DFT results

* rock-salt barium monosulfide [Fm-3m], anion: S: r2SCAN+rVV10 hydrolysis energy (forming H2S) 0.16 eV per H₂O